Simulation summary

Calculations on cesium lithium chloride (CsLiCl2) in P4/nmm, no. 129 with DFT (LDA) (remark: doubtful: it includes the strain energy of another functional's geometry) yield an E_form of -2.1 eV atom⁻¹. With vdW-DF-cx, we obtain for the (110) surface of OsRuP4 in P2/m (7.5 Å film) a calculated bandgap energy of 0.0 eV. With DFT (r2SCAN), we obtain for substitutional nickel on the niobium site in lithium niobite (LiNbO2) (substituted fraction x = 1/8) an a-axis lattice constant of 2.905 angstrom, a unit-cell parameter c of 10.38 angstrom, an average distance from the dopant site to its 6 nearest neighbors of 2.188 angstrom and a ΔV/V (per-atom volumes) of -0.321 %. With PET-OMat-S (machine-learned potential), we obtain for a neutral vacancy on the selenium sublattice (site 1 of 3) in Zn3Se2Te in C222, no. 21 (24-atom supercell, elemental reference states) a defect formation enthalpy ΔH_f of 3.2 eV. Calculations on the (100) surface of beryllium zinc selenide (BeZn3Se4) in I-42m, no. 121 (11.0 Å slab) with WC yield an ionization energy of 5.9 eV. Calculations on a neutral vacancy on the gallium sublattice (next to 4 As) in Ga2Al3PAs4 in Imm2, no. 44 (30-atom supercell, elemental reference states) with hybrid DFT (HSE06) (remark: doubtful: it includes the strain energy of another functional's geometry) yield a defect formation enthalpy ΔH_f of 4.7 eV. With PBEsol+DMFT, we obtain for the Ti-Cr-Al compound TiCrAl6 in P4/mmm, no. 123 a largest paramagnetic-state d-shell local moment at long times of 1.597 μ_B and an instantaneous d-shell moment (maximum over sites) of 2.451 μ_B. Calculations on FeSeS in P21/c, no. 14 with hybrid DFT (HSE06) yield a calculated E_g^dir of 2.679 eV. With optB86b-vdW, we obtain for GaAlSb2 in Pmm2 a calculated widest gap in the density of states around E_F of 0.512 eV and a calculated energy gap between occupied and unoccupied states of 0.512 eV. Calculations on substitutional lithium on the zinc site in V-Zn-Ga compound VZn3Ga3 in R-3m, no. 166 (substituted fraction x = 1/12) with DFT (r2SCAN) yield an a-axis lattice constant of 5.266 angstrom, a unit-cell parameter c of 13.61 angstrom, an average distance from the dopant site to its 10 nearest neighbors of 2.697 angstrom and a ΔV/V (per-atom volumes) of 0.306 %. Calculations on neutral antisite antimony on the gallium sublattice (site 4 of 7) in Ga7P6Sb in R3m, no. 160 (supercell of 42 atoms) with hybrid DFT (HSE06) (remark: doubtful) yield a calculated widest gap in the density of states around E_F of 0.435 eV. With DFT (r2SCAN), we obtain for substitutional tin on the lead site in pyrite-type lead dioxide (substituted fraction x = 1/16) a substitutional energy of -2.4 eV. Calculations on substitutional zirconium on the cadmium site in chalcopyrite cadmium silicon arsenide in I-42d, no. 122 (substituted fraction x = 1/8) with vdW-DF2 (remark: doubtful: the moment doesn't fit the electron count, so bands are partly filled on this k-mesh) yield a total spin moment m_s of the cell of 1.774 μ_B and a maximum site-projected spin moment of 0.744 μ_B. Calculations on the (100) surface of FePtNi2 in I-4m2 (5.4 Å film) with DFT-PBEsol yield a D(E) averaged from about 0.2 eV below to about 0.2 eV above E_F of 1.191 states/eV per atom, a degree of spin polarisation around E_F of -64.46 % and a maximum site-projected spin moment of 3.165 μ_B. Calculations on CsNaMgO2 in C2/c with hybrid DFT (HSE06) yield a calculated bandgap energy of 4.6 eV. With DFT (r2SCAN), we obtain for the (010) surface of scandium molybdenum boride (ScMoB2) in Amm2, no. 38 (9.7 Å slab) a calculated bandgap energy of 0.0 eV. With vdW-DF, we obtain for the (001) surface of Sc-Ti-In compound Sc5TiIn6 in Immm, no. 71 (6.6 Å slab) a magnetic moment of 0.2 μB per atom. With DFT (r2SCAN), we obtain for substitutional gold on the cobalt site in calcium cobalt antimonide (CaCoSb2) in P4/nmm, no. 129 (substituted fraction x = 1/8) an a-axis lattice constant of 4.345 angstrom, a unit-cell parameter c of 10.08 angstrom, an average distance from the dopant site to its 4 nearest neighbors of 2.743 angstrom and a ΔV/V (per-atom volumes) of 1.395 %. With r2SCAN+D3(BJ), we obtain for a neutral vacancy on the tellurium sublattice (next to 3 Bi and 3 Sb) in BiSb2Te3 in P-3m1, no. 164 (48-atom supercell, elemental reference states) a defect formation enthalpy ΔH_f of 2.0 eV. Calculations on As substituting for Sb in In4P3Sb in Amm2 (1 in 4) with MACE-MPA-0+D3(BJ) (machine-learned potential) yield a substitutional energy of -0.4 eV. With hybrid DFT (HSE06), we obtain for a neutral phosphorus interstitial in indium gallium phosphide (In2GaP3) in P21, no. 4 (supercell of 24 atoms) a calculated energy gap between occupied and unoccupied states of 0.000 eV. Calculations on a neutral vacancy on the chlorine sublattice in cesium hexachloroplumbate(IV) in P-3, no. 147 (27-atom supercell, elemental reference states) with DFT-PBEsol yield a defect formation enthalpy ΔH_f of 0.9 eV. Calculations on a neutral aluminum interstitial in Y-Ga-Al compound Y4Ga3Al in Pmm2, no. 25 (32-atom supercell, elemental reference states) with PET-OMat-S (machine-learned potential) (remark: doubtful: a label or description may not fit the structure that was computed) yield a defect formation enthalpy ΔH_f of 0.7 eV. With PET-OMat-S (machine-learned potential), we obtain for zirconium nickel silicide (ZrNiSi) in I4/mmm, no. 139 a mean atomic volume of 15 A^3/atom.